[HSE06] GdOs2Si2 (space group I4/mmm), (100) surface, thickness t = 4.1 Å (remark: doubtful: the result may have an error that comes from the set-up or the analysis): max. atomic spin moment ms = 7.024 Bohr magnetons
[r2SCAN] Ba2CN2BrCl (space group P1): me* = 0.47 m₀
[PBEsol] KReF6 (space group R-3m): calculated Eg = 0.00 eV
[r2SCAN+rVV10] Hf6MnAs2 (space group P-62m): electronic DOS in a window of about ±0.4 eV centered on the Fermi energy = 0.619 states/eV per atom, spin polarization near EF = -0.44 %, max. atomic spin moment ms = 2.542 Bohr magnetons
[r2SCAN+rVV10] Mo2As3 (space group P21/m): electronic DOS in a window of about ±0.2 eV centered on the Fermi energy = 0.428 states/eV per atom
[PET-OMat-S (machine-learned potential)] Rb2NaRhCl6 (space group P-3m1): volume = 30.2 Å^3/atom
[r2SCAN] Au3In2Bi2 (space group C2/m), (001) surface, thickness t = 17.2 Å: surface energy σ = 0.24 J/m^2
[r2SCAN] La3Cu2Zn7 (space group C2/m), Pd substituting for Cu, 1 in 6: electronic DOS in a window of about ±0.4 eV centered on the Fermi energy = 0.565 states/eV per atom
[HSE06] YRuIrSi2 (space group I-4m2), neutral Ru vacancy, cell size N_atoms = 25: electronic DOS in a window of about ±0.4 eV centered on the Fermi energy = 0.304 states/eV per atom
[HSE06+D3(BJ)] 1T-TaTe2 (space group P-3m1), sheet, 4 layers: E_vac − EF = 4.51 eV
[HSE06] Co2Pd2Ni (space group I4mm): calculated Eg = 0.00 eV
[SevenNet-0 (machine-learned potential)] TaRh (space group Pmma) (remark: without LO-TO splitting): highest optical phonon frequency at Γ = 152 cm-1
[PBEsol] Rh2CoAl (space group Fm-3m): magnetization M = 0.75 μB/atom
[rMS-RPBEl] Co4InSe8 (space group F-43m), neutral Co vacancy, cell size N_atoms = 26: electronic DOS in a window of about ±0.4 eV centered on the Fermi energy = 0.544 states/eV per atom
[optPBE-vdW] Zr2PdNiCu2In2 (space group P-4m2), Ag substituting for Ni, sublattice concentration 1/4: electronic DOS in a window of about ±0.4 eV centered on the Fermi energy = 0.385 states/eV per atom
[PBEsol] TiNbAl6 (space group C2/m): electronic DOS in a window of about ±0.2 eV centered on the Fermi energy = 0.335 states/eV per atom, G_VRH = 101.5 GPa, E_VRH = 238.6 GPa, polycrystalline Poisson's ratio ν (Hill average) = 0.175, polycrystalline longitudinal sound velocity = 8.005 km s⁻¹, aggregate shear-wave velocity VS = 5.023 km s⁻¹
[r2SCAN] CrMoB (space group P4/nbm): formation energy = -0.23 eV per atom
[HSE06] Au2Pd3Sn2 (space group C2/m), (001) surface, 13.1 Å film: E_vac − EF = 4.55 eV
[rVV10] ordered TaW0.5Mo0.5S4 (space group P3m1), Sb substituting for Ta (site 1 of 2), sublattice concentration 1/6: electronic DOS in a window of about ±0.4 eV centered on the Fermi energy = 0.305 states/eV per atom
[PBEsol] X1-Lu2SiO5, Ce substituting for Lu (site 2 of 2), sublattice concentration 1/8: total spin magnetic moment of the cell = 1 Bohr magnetons, max. atomic spin moment ms = 0.884 Bohr magnetons
[OFR2] TaFeIrAl (space group I-4m2): electronic DOS in a window of about ±0.4 eV centered on the Fermi energy = 0.376 states/eV per atom, max. atomic spin moment ms = 1.510 Bohr magnetons
[PBEsol] ZnSeF (space group C2), (100) surface, 17.0 Å film: surface energy σ = 0.37 J/m^2
[HSE06] AuCu (space group I41/amd), (100) surface, thickness t = 11.3 Å: E_vac − EF = 4.52 eV
[LDA] CsLiCd3O4 (space group Cm), neutral O vacancy (site 3 of 4), cell size N_atoms = 27: calculated largest gap near EF = 1.230 eV, calculated highest occupied to lowest unoccupied eigenvalue gap = 1.230 eV